Calculated properties

Formula	Symmetry	System	Method	Remark	Ionization potential [eV]
K2VCl3F	Immm, orthorhombic	(010) face, film 12.2 angstroms in thickness	LDA+U	not the ground state	3.7
InGaNAs	R3m, rhombohedral	(11-20) face, film 7.4 angstroms in thickness	PBEsol	-	4.8